Computed values

[r2SCAN] amorphous In-Ga-Zn oxide (In:Ga:Zn = 10:1:1), O atom (bonded to 4 In at 2.05 to 2.30 Å), defect-free, quenched sample 4 (remark: such values missed their lab check; a learned potential made the glass): ¹⁷O NMR quadrupolar coupling parameter C_Q = 1.83 MHz, EFG asymmetry parameter η = 0.58
[HSE06 on r2SCAN geometries] amorphous InGaZnO4 (a-InGaZnO4), O atom (bonded to 1 Ga and 2 Zn; 3.46 Å from the defect) at interstitial H (charge -1; as a hydroxyl; nearest metals Zn at 2.5 Å, Ga at 2.6 Å, Ga at 2.6 Å, Zn at 2.7 Å and In at 3.0 Å) (remark: such values missed their lab check; a learned potential made the glass; it may ionize in a larger cell; metals trap two of the electrons, and in HSE06 such forms are almost never as stable as charge +1; includes a lasting rearrangement of the glass; the sign means little, as η is near 1): ¹⁷O NMR quadrupolar coupling parameter C_Q = -2.86 MHz
[r2SCAN] gallium zinc oxide (amorphous, 2 Ga per 1 Zn), O atom (bonded to 2 Ga and 1 Zn at 1.86 to 2.00 Å), undefected host, quenched structure no. 1 (remark: such values missed their lab check; a learned potential made the glass): ¹⁷O NMR quadrupolar coupling parameter C_Q = 3.22 MHz, EFG asymmetry parameter η = 0.72
[HSE06 on r2SCAN geometries] indium gallium oxide (amorphous, 1 In per 1 Ga), O atom (bonded to 1 In and 2 Ga; 2.91 Å from the defect) at an O vacancy holding two H (charge 0; as two H on metals; the missing O was bonded to 2 In and 1 Ga; nearest metals Ga at 1.9 Å, In at 2.1 Å, In at 2.2 Å, Ga at 3.6 Å and In at 3.7 Å) (remark: such values missed their lab check; a learned potential made the glass): ¹⁷O NMR quadrupolar coupling parameter C_Q = 2.96 MHz
[HSE06 on r2SCAN geometries] indium gallium oxide (amorphous, 3 In per 1 Ga), O atom (bonded to 2 In and 1 Ga; 3.32 Å from the defect) at an O vacancy holding one H (charge -1; as H on metal; the missing O was bonded to 3 In and 1 Ga; nearest metals Ga at 1.3 Å, In at 1.7 Å, In at 2.6 Å, In at 2.6 Å and In at 3.7 Å) (remark: such values missed their lab check; a learned potential made the glass; metals trap two of the electrons, and in HSE06 such forms are almost never as stable as charge +1): ¹⁷O NMR quadrupolar coupling parameter C_Q = 4.76 MHz
[r2SCAN] amorphous In-Ga-Zn-O (In:Ga:Zn = 1:2:1), O atom (bonded to 1 In, 1 Ga and 1 Zn; 2.98 Å from the defect) at an O vacancy (charge 0; the missing O was bonded to 2 Ga and 1 Zn; nearest metals Zn at 1.6 Å, Ga at 1.6 Å, Ga at 1.6 Å, Ga at 3.1 Å and Ga at 3.3 Å) (remark: such values missed their lab check; a learned potential made the glass): ¹⁷O NMR quadrupolar coupling parameter C_Q = 5.35 MHz, EFG asymmetry parameter η = 0.09
[HSE06 on r2SCAN geometries] amorphous In-Zn oxide (In:Zn = 1:5), O atom (bonded to 4 Zn; 3.91 Å from the defect) at interstitial H (charge +1; as a hydroxyl; nearest metals Zn at 2.4 Å, Zn at 2.4 Å, Zn at 2.6 Å, Zn at 2.7 Å and Zn at 2.7 Å) (remark: such values missed their lab check; a learned potential made the glass): ¹⁷O NMR quadrupolar coupling parameter C_Q = 0.91 MHz
[LAK on r2SCAN geometries] amorphous In-Ga-Zn oxide (In:Ga:Zn = 4:1:1), O atom (bonded to 4 In; 2.96 Å from the defect) at an O vacancy holding one H (charge +1; as H on metal; the missing O was bonded to 3 In and 1 Zn; nearest metals Zn at 1.9 Å, In at 2.1 Å, In at 2.2 Å, In at 2.4 Å and In at 3.6 Å) (remark: such values missed their lab check; a learned potential made the glass): ¹⁷O NMR quadrupolar coupling parameter C_Q = 1.80 MHz
[r2SCAN] amorphous In-Ga-Zn oxide (In:Ga:Zn = 2:1:1), O atom (bonded to 2 In and 1 Ga; 3.12 Å from the defect) at interstitial H (charge -1; as a hydroxyl; nearest metals Zn at 2.5 Å, Ga at 2.8 Å, In at 2.8 Å, In at 3.0 Å and In at 3.0 Å) (remark: such values missed their lab check; a learned potential made the glass; it may ionize in a larger cell; metals trap two of the electrons, and in HSE06 such forms are almost never as stable as charge +1): ¹⁷O NMR quadrupolar coupling parameter C_Q = 5.09 MHz, EFG asymmetry parameter η = 0.56
[r2SCAN] amorphous In-Ga-Zn-O (In:Ga:Zn = 1:3:6), O atom (bonded to 1 In and 3 Zn; 3.85 Å from the defect) at an O vacancy (charge +2; the missing O was bonded to 1 In and 3 Zn; nearest metals Zn at 2.2 Å, In at 2.4 Å, Zn at 2.8 Å, Ga at 3.0 Å and Zn at 3.0 Å) (remark: such values missed their lab check; a learned potential made the glass): ¹⁷O NMR quadrupolar coupling parameter C_Q = -1.88 MHz, EFG asymmetry parameter η = 0.30
[r2SCAN] amorphous In-Ga-Zn oxide (In:Ga:Zn = 3:1:2), O atom (bonded to 3 In and 1 Zn; 3.45 Å from the defect) at interstitial H (charge +1; as a hydroxyl; nearest metals Zn at 2.4 Å, In at 2.5 Å, Ga at 2.6 Å, Ga at 2.9 Å and In at 2.9 Å) (remark: such values missed their lab check; a learned potential made the glass; includes a lasting rearrangement of the glass): ¹⁷O NMR quadrupolar coupling parameter C_Q = -2.54 MHz, EFG asymmetry parameter η = 0.61
[HSE06 on r2SCAN geometries] amorphous In-Ga-Zn-O (In:Ga:Zn = 2:1:2), O atom (bonded to 1 Ga and 2 Zn; to 1 Ga and 3 Zn without the defect; 2.83 Å from the defect) at an O vacancy holding two H (charge 0; as two H on metals; the missing O was bonded to 1 In, 1 Ga and 2 Zn; nearest metals Zn at 2.0 Å, Zn at 2.0 Å, Ga at 2.5 Å, In at 2.8 Å and Zn at 3.1 Å) (remark: such values missed their lab check; a learned potential made the glass; includes a lasting rearrangement of the glass; the sign means little, as η is near 1): ¹⁷O NMR quadrupolar coupling parameter C_Q = -5.03 MHz